DFT results

Calculations on Ca2AuSi3 (Fmmm) with DFT (r2SCAN) yield an average Bader volume of Ca of 14.0 Å^3, an average Bader volume of Au of 30.1 Å^3 and an average Bader volume of Si of 23.1 Å^3. Calculations on EuV(PO4)2 (C2/m) with hybrid DFT (HSE06) yield a computed band-gap energy of 0.09 eV. With DFT (r2SCAN), we obtain for Tl$_{2}$AcOs$_{3}$O$_{12}$ (R-3m) a density of states at the Fermi energy including spin-orbit interaction of 0.38 per eV per atom. Calculations on CrRh2O6 (P42/mnm) with DFT (r2SCAN) yield an unscreened Drude plasma energy of 2.18 eV, a lowest bare plasma energy over all polarisations of 2.05 eV, a first (lowest) plasmon energy of 10.34 eV, a solar-weighted absorptance of an optically thick sample of 66 %, a light transmittance τ$_{v}$ of a 10 nm layer of 61 % and a hyperbolic window width of 0.00 eV. With DFT (r2SCAN), we obtain for Y3FeAl3Sn2 (P-62m) an electronic DOS at the Fermi energy of 0.19 per eV per atom. With DFT (r2SCAN), we obtain for TaRh$_{2}$ (Pnma) a density of states at the Fermi energy including spin-orbit interaction of 0.41 per eV per atom and a spin-orbit-corrected cohesive energy E$_{coh}$ of 6.63 eV/atom. Calculations on Ba2MnNbO6 (C2/c) with r²SCAN+U yield an elastic tensor component C$_{11}$ of 287 GPa, an elastic tensor component C$_{12}$ of 89.8 GPa, an elastic tensor component C$_{13}$ of 81.2 GPa, an elastic tensor component C$_{22}$ of 242 GPa, an elastic tensor component C$_{23}$ of 70.1 GPa and an elastic tensor component C$_{33}$ of 284 GPa. Calculations on PbGdAgSe$_{3}$ (P2$_{1}$/m) with r²SCAN+rVV10 yield a V/N of 25.8 Å3/atom.